Computed values

Sr2InZrO6 (strontium indium zirconium oxide) (space group No. 14) by HSE06 -> theoretical energy gap for one spin direction 6.17 eV